Q: What does r²SCAN give for Na incorporated on the Ga sublattice in GaAs (gallium(III) arsenide) (total spin moment of 0 μB in the 0 charge state and 1 μB in the -1 charge state) (remark: the spin is unsure; may be a broken-symmetry spin state; depends on the cell's size; such values missed their lab check)?
A: The effective vibrational energy ħΩ of the charge 0 state along the 0/-1 configuration coordinate is 5 meV, the Franck–Condon relaxation energy in charge state -1 after a vertical transition from charge state 0 is 0.08 eV, the Huang–Rhys factor on the q = -1 potential energy surface, starting from the q = 0 structure is 7.7, the effective vibrational energy ħΩ of the charge -1 state along the 0/-1 configuration coordinate is 9 meV and the PL FWHM (0 K, electron capture, initial charge 0) is 0.06 eV.